DFT results

| compound | space group | theory | result |
|---|---|---|---|
| monoclinic CsRb$_2$Pb$_2$F$_7$ | C2/m, monoclinic | r2SCAN | Pb 6p PDOS per atom integrated over occupied states 0.7; band center ε_6p − E$_{VBM}$ of occupied Pb states -4.10 eV; F 2p PDOS per atom integrated over occupied states 5.7; band center ε_2p − E$_{VBM}$ of occupied F states -3.33 eV |
| tetragonal Ta$_4$VW$_5$ | P4/mmm, tetragonal | r2SCAN | principal component of the electric field gradient at the vanadium site -0.63 ×10²¹ V/m²; vanadium electric field gradient (EFG) asymmetry parameter 0.00; absolute value of eQV_zz/h at the vanadium nucleus 0.798 MHz; highest NQR transition frequency for V 0.171 MHz |
| orthorhombic Rb$_2$Ag$_2$SnTe$_4$ | Fmm2, orthorhombic | r²SCAN+rVV10 | energy above the hull (EAH) 0.0 meV atom⁻¹; atomisation energy per atom 2.99 eV atom⁻¹; density 5.64 g/cm^3; formation energy E$_f$ calculated with spin–orbit coupling (SOC) -0.604 eV atom⁻¹ |
| Y2ZrPt2 | P4/mbm | r2SCAN | plasma frequency ω$_p$ 3.07 eV; r.m.s. Fermi speed 3.05 ×10⁵ m/s; ρ$_{0λ}$ product 17.9 ×10⁻¹⁶ Ω m²; ω$_p$,min 2.62 eV; highest plasma frequency ω$_p$ in any direction 3.27 eV; ρ$_{0λ}$ along the best axis 16.2 ×10⁻¹⁶ Ω m² |
| trigonal LaScNi$_2$Si$_2$ | P-3m1, trigonal | r2SCAN | real dielectric function ε$_1$(633 nm) 2.7; imaginary relative permittivity (2nk) at 633 nm 14 |
| hexagonal Mg$_2$PdGa$_3$ | P6$_3$/mmc, hexagonal | r2SCAN | mean Bader atomic volume of magnesium 6.5 Å³; mean Bader atomic volume of palladium 25.5 Å³; mean Bader atomic volume of gallium 20.7 Å³ |
| orthorhombic Ca$_6$Mg$_5$Al | Immm, orthorhombic | r2SCAN | Al 3p PDOS per atom integrated over occupied states 3.6; Al 3p-band center vs. E$_F$ (occupied states) -1.17 eV |
| tetragonal Mn$_2$FeIr | I-4m2, tetragonal | r2SCAN | real dielectric function ε$_1$(633 nm) 3.4; imaginary relative permittivity (2nk) at 633 nm 27 |